## orthorhombic K$_{2}$PtTeSe (Imm2, orthorhombic)
r²SCAN+rVV10 results
Pt–Se nearest-neighbor distance: 2.52 Å
Pt–Te nearest-neighbor distance: 2.62 Å
K–Te nearest-neighbor distance: 3.37 Å

## orthorhombic Sr$_{2}$CuIn$_{3}$ (Fmmm, orthorhombic)
r2SCAN meta-GGA results
Cu–In nearest-neighbor distance: 2.68 Å
Sr–In nearest-neighbor distance: 3.44 Å

## Ag2Mo3O9(SeO3) (P21/c)
r2SCAN meta-GGA results
Mo–O nearest-neighbor distance: 1.69 Å
Se–O nearest-neighbor distance: 1.71 Å
Ag–O nearest-neighbor distance: 2.27 Å

## monoclinic Fr$_{2}$Tl$_{3}$Br$_{5}$ (C2/m, monoclinic)
r²SCAN+rVV10 results
Tl–Br nearest-neighbor distance: 3.20 Å
Fr–Br nearest-neighbor distance: 3.68 Å

## trigonal Cs$_{3}$BiV$_{2}$O$_{8}$ (P$\bar{3}$m1, trigonal)
r2SCAN meta-GGA results
V–O nearest-neighbor distance: 1.65 Å
Bi–O nearest-neighbor distance: 2.35 Å
Cs–O nearest-neighbor distance: 2.92 Å

## tetragonal HfRuGa$_{5}$ (P4/mmm, tetragonal)
r2SCAN meta-GGA results
Ru–Ga nearest-neighbor distance: 2.49 Å
Ga–Ga nearest-neighbor distance: 2.71 Å
Hf–Ga nearest-neighbor distance: 2.88 Å

## tetragonal La$_{2}$S$_{3}$ (I$\bar{4}$2d, tetragonal)
r²SCAN+rVV10 results
La–S nearest-neighbor distance: 2.88 Å

## trigonal Ba$_{2}$Au$_{12}$Ga$_{7}$ (P$\bar{3}$, trigonal)
r2SCAN meta-GGA results
Au–Ga nearest-neighbor distance: 2.59 Å
Ba–Au nearest-neighbor distance: 3.36 Å